{"formula": "Mg2CdZnS4", "sg": "I-42m", "xc": "r²SCAN's bands fitted to HSE06's (with spin-orbit coupling)", "band gap (+) or band overlap (−) of the band structure used, in HSE06 with SOC [eV]": 3.43}
{"formula": "Li₂SrSiO₄", "sg": "P3₁21", "case": "temperature: 900, bands: hse06, doping: 19", "xc": "r²SCAN's bands fitted to HSE06's (with spin-orbit coupling)", "band gap (+) or band overlap (−) of the band structure used, in HSE06 with SOC [eV]": 6.47}
{"formula": "ZnSe", "sg": "P6₂22", "xc": "r²SCAN's bands fitted to HSE06's (with spin-orbit coupling)", "band gap (+) or band overlap (−) of the band structure used, in HSE06 with SOC [eV]": 1.84}
{"formula": "1T-SnSe₂", "sg": "P-3m1", "case": "temperature: 900, bands: hse06, doping: 19", "xc": "r²SCAN's bands fitted to HSE06's (with spin-orbit coupling)", "band gap (+) or band overlap (−) of the band structure used, in HSE06 with SOC [eV]": 1.07}
{"formula": "CdBe2Se3", "sg": "Fdd2", "case": "temperature: 900, bands: hse06, doping: 20", "xc": "r²SCAN's bands fitted to HSE06's (with spin-orbit coupling)", "band gap (+) or band overlap (−) of the band structure used, in HSE06 with SOC [eV]": 3.27}
{"formula": "ZnGa₂GeN₄", "sg": "I-42m", "case": "temperature: 600, bands: hse06, doping: 19", "xc": "r²SCAN's bands fitted to HSE06's (with spin-orbit coupling)", "band gap (+) or band overlap (−) of the band structure used, in HSE06 with SOC [eV]": 3.00}
{"formula": "SnGeO₃", "sg": "R-3", "case": "temperature: 900, bands: hse06, doping: 21", "xc": "r²SCAN's bands fitted to HSE06's (with spin-orbit coupling)", "band gap (+) or band overlap (−) of the band structure used, in HSE06 with SOC [eV]": 2.59}
{"formula": "BiS₂", "sg": "C2/m", "case": "temperature: 600, bands: hse06, doping: 19", "xc": "r²SCAN's bands fitted to HSE06's (with spin-orbit coupling)", "band gap (+) or band overlap (−) of the band structure used, in HSE06 with SOC [eV]": 1.23}
{"formula": "Bi₄Te₃S₃", "sg": "R3m", "case": "temperature: 600, bands: hse06, doping: 20", "xc": "r²SCAN's bands fitted to HSE06's (with spin-orbit coupling)", "band gap (+) or band overlap (−) of the band structure used, in HSE06 with SOC [eV]": 0.06}
{"formula": "Zn₂Ge₂AsP₃", "sg": "C2", "case": "temperature: 300, bands: hse06, doping: 19", "xc": "r²SCAN's bands fitted to HSE06's (with spin-orbit coupling)", "band gap (+) or band overlap (−) of the band structure used, in HSE06 with SOC [eV]": 1.76}
{"formula": "CaIr₂P₂", "sg": "P3₂21", "case": "temperature: 600, bands: hse06, doping: 19", "xc": "r²SCAN's bands fitted to HSE06's (with spin-orbit coupling)", "band gap (+) or band overlap (−) of the band structure used, in HSE06 with SOC [eV]": 0.60}
{"formula": "B1 CdS", "case": "temperature: 600, bands: hse06, doping: 21", "xc": "r²SCAN's bands fitted to HSE06's (with spin-orbit coupling)", "band gap (+) or band overlap (−) of the band structure used, in HSE06 with SOC [eV]": 1.23}
{"formula": "orthorhombic Sr₂Si", "sg": "Pnma", "case": "temperature: 900, bands: hse06, doping: 20", "xc": "r²SCAN's bands fitted to HSE06's (with spin-orbit coupling)", "band gap (+) or band overlap (−) of the band structure used, in HSE06 with SOC [eV]": 0.83}
{"formula": "Zn₄Se₃S", "sg": "R3m", "case": "temperature: 600, bands: hse06, doping: 19", "xc": "r²SCAN's bands fitted to HSE06's (with spin-orbit coupling)", "band gap (+) or band overlap (−) of the band structure used, in HSE06 with SOC [eV]": 2.40}
{"formula": "rocksalt LiCl", "case": "temperature: 900, bands: hse06, doping: 21", "xc": "r²SCAN's bands fitted to HSE06's (with spin-orbit coupling)", "band gap (+) or band overlap (−) of the band structure used, in HSE06 with SOC [eV]": 7.74}
{"formula": "gamma-LiBO₂", "case": "temperature: 900, bands: hse06, doping: 19", "xc": "r²SCAN's bands fitted to HSE06's (with spin-orbit coupling)", "band gap (+) or band overlap (−) of the band structure used, in HSE06 with SOC [eV]": 9.20}
{"formula": "InAsSe", "sg": "Pnma", "case": "temperature: 600, bands: hse06, doping: 19", "xc": "r²SCAN's bands fitted to HSE06's (with spin-orbit coupling)", "band gap (+) or band overlap (−) of the band structure used, in HSE06 with SOC [eV]": 1.22}
{"formula": "YAgTe₂", "sg": "P-42₁m", "case": "temperature: 600, bands: hse06, doping: 19", "xc": "r²SCAN's bands fitted to HSE06's (with spin-orbit coupling)", "band gap (+) or band overlap (−) of the band structure used, in HSE06 with SOC [eV]": 1.38}
{"formula": "α-WO₃", "sg": "P4/nmm", "xc": "r²SCAN's bands fitted to HSE06's (with spin-orbit coupling)", "band gap (+) or band overlap (−) of the band structure used, in HSE06 with SOC [eV]": 1.69}
{"formula": "Ba₄ZrO₆", "sg": "R-3c", "case": "temperature: 900, bands: hse06, doping: 19", "xc": "r²SCAN's bands fitted to HSE06's (with spin-orbit coupling)", "band gap (+) or band overlap (−) of the band structure used, in HSE06 with SOC [eV]": 4.58}
{"formula": "Cd4BeTe5", "sg": "I-4", "case": "temperature: 900, bands: hse06, doping: 19", "xc": "r²SCAN's bands fitted to HSE06's (with spin-orbit coupling)", "band gap (+) or band overlap (−) of the band structure used, in HSE06 with SOC [eV]": 1.68}
{"formula": "BaCu₂GeS₄", "sg": "P3₁21", "case": "temperature: 600, bands: hse06, doping: 19", "xc": "r²SCAN's bands fitted to HSE06's (with spin-orbit coupling)", "band gap (+) or band overlap (−) of the band structure used, in HSE06 with SOC [eV]": 2.46}
{"formula": "CdGa₄Sb₄S", "sg": "R3m", "case": "temperature: 900, bands: hse06, doping: 19", "xc": "r²SCAN's bands fitted to HSE06's (with spin-orbit coupling)", "band gap (+) or band overlap (−) of the band structure used, in HSE06 with SOC [eV]": 0.50}
{"formula": "BiSb₃Te₆", "sg": "Pm", "case": "temperature: 300, bands: hse06, doping: 19", "xc": "r²SCAN's bands fitted to HSE06's (with spin-orbit coupling)", "band gap (+) or band overlap (−) of the band structure used, in HSE06 with SOC [eV]": 0.13}